r²SCAN+rVV10 gives DyTbK2Se4 (space group P2/m) a K 3p electron count per atom (filled states) of 6.0, a potassium 3p band centre (filled states only, valence band top at zero) of -13.16 eV, a Tb 5d electron count per atom (filled states) of 1.8, a Dy 5d electron count per atom (filled states) of 1.8, a Se 4p electron count per atom (filled states) of 4.9 and a selenium 4p band centre (filled states only, valence band top at zero) of -1.58 eV.

r²SCAN predicts that Rh3RuZr4 (space group P4/mmm) has a Zr 4d electron count per atom (filled states) of 2.9, an occupied Zr 4d band center relative to the Fermi level of -3.09 eV, a Ru 4d electron count per atom (filled states) of 7.4, an occupied Ru 4d band center relative to the Fermi level of -2.93 eV, a Rh 4d electron count per atom (filled states) of 8.3 and an occupied Rh 4d band center relative to the Fermi level of -3.29 eV.

r²SCAN gives AlGaSc4O (space group Cmcm) an Al 3p electron count per atom (filled states) of 2.8, an occupied Al 3p band center relative to the Fermi level of -1.65 eV, an O 2p electron count per atom (filled states) of 4.9 and an occupied O 2p band center relative to the Fermi level of -6.87 eV.

r²SCAN+rVV10 predicts that ZrTeS4 (space group Pmn2_1) has a Zr 4d electron count per atom (filled states) of 2.6, a Te 5s electron count per atom (filled states) of 1.9, a tellurium 5s band centre (filled states only, valence band top at zero) of -11.36 eV, a Te 5p electron count per atom (filled states) of 2.9, a S 3p electron count per atom (filled states) of 4.6 and a sulfur 3p band centre (filled states only, valence band top at zero) of -2.63 eV.

r²SCAN gives ZnCu6Pd5 (space group Immm) a Pd 4d electron count per atom (filled states) of 9.5, an occupied Pd 4d band center relative to the Fermi level of -2.74 eV, a Cu 3d electron count per atom (filled states) of 9.8, an occupied Cu 3d band center relative to the Fermi level of -2.34 eV, a Zn 3d electron count per atom (filled states) of 10 and an occupied Zn 3d band center relative to the Fermi level of -7.28 eV.

r²SCAN gives Cu6PdGe2 (space group Immm) a Pd 4d electron count per atom (filled states) of 9.4, an occupied Pd 4d band center relative to the Fermi level of -3.14 eV, a Cu 3d electron count per atom (filled states) of 9.7, an occupied Cu 3d band center relative to the Fermi level of -3.27 eV, a Ge 4s electron count per atom (filled states) of 1.6 and an occupied Ge 4s band center relative to the Fermi level of -9.05 eV.

r²SCAN gives GaZn3Au7 (space group C2/m) a Ga 4p electron count per atom (filled states) of 2.5 and an occupied Ga 4p band center relative to the Fermi level of -3.84 eV.

r²SCAN predicts that popovite (Cu5O10As2) has a Cu 3d electron count per atom (filled states) of 9.2, a copper 3d band centre (filled states only, valence band top at zero) of -2.35 eV, an As 4s electron count per atom (filled states) of 0.5, an arsenic 4s band centre (filled states only, valence band top at zero) of -10.29 eV, an As 4p electron count per atom (filled states) of 1.2 and an arsenic 4p band centre (filled states only, valence band top at zero) of -6.42 eV.